## CsKNi(CN)4 (#15)
DFT-r2SCAN results
formation enthalpy: -0.2 eV/atom

## Cs5TlF6 (C2/m)
DFT-r2SCAN results
formation enthalpy: -2.7 eV/atom

## Tl3AcU2Te6 (C2/m)
r2SCAN+rVV10 results
formation enthalpy: -1.0 eV/atom

## La3SbTe2 (#15)
r2SCAN+rVV10 results
formation enthalpy: -1.8 eV/atom

## Hf4GaSiC2 (#187)
DFT-r2SCAN results
formation enthalpy: -0.8 eV/atom

## Cs2NaAsS4 (#12)
r2SCAN+rVV10 results
formation enthalpy: -1.0 eV/atom

## K2InNpBr6 (P21/c)
r2SCAN+U results
formation enthalpy: -1.7 eV/atom

## Ba3MoO6 (R-3)
DFT-r2SCAN results
formation enthalpy: -2.8 eV/atom

## Ti4In3 intermetallic (#191)
DFT-r2SCAN results
formation enthalpy: -0.1 eV/atom

## strontium manganese ruthenium oxide (Sr3MnRuO7) (#107)
r2SCAN+U results
formation enthalpy: -2.5 eV/atom

## nickel titanium germanide (Ni2TiGe) (#225)
DFT-r2SCAN results
formation enthalpy: -0.5 eV/atom

## Y6Si2Te3S (#12)
r2SCAN+rVV10 results
formation enthalpy: -1.6 eV/atom

## Ba2AgIn3 (Cm)
DFT-r2SCAN results
formation enthalpy: -0.5 eV/atom

## triplite-type Co2(PO4)F (C2/c)
r2SCAN+U results
formation enthalpy: -2.1 eV/atom

## Y8GeAs3Se4 (#166)
DFT-r2SCAN results
formation enthalpy: -1.9 eV/atom

## TiCu3Au4 intermetallic (#51)
DFT-r2SCAN results
formation enthalpy: -0.2 eV/atom

## Ca3IrGa3Ge2 (P-62m)
DFT-r2SCAN results
formation enthalpy: -0.6 eV/atom

## Y5Ir4Pd (P4/mmm)
DFT-r2SCAN results
formation enthalpy: -0.9 eV/atom

## Zn2Cr2O7 (Cm)
r2SCAN+U results
formation enthalpy: -1.7 eV/atom

## copper silicide (Cu2Si) (#65)
DFT-r2SCAN results
formation enthalpy: 0.0 eV/atom

## YAgIn3 intermetallic (#107)
DFT-r2SCAN results
formation enthalpy: -0.3 eV/atom

## La4YAu5 intermetallic (#123)
DFT-r2SCAN results
formation enthalpy: -0.8 eV/atom

## Cu2Mn3Ti(PO4)6 (P1)
r2SCAN+U results
formation enthalpy: -2.2 eV/atom

## lanthanum tin telluride (LaSnTe) (#129)
r2SCAN+rVV10 results
formation enthalpy: -1.3 eV/atom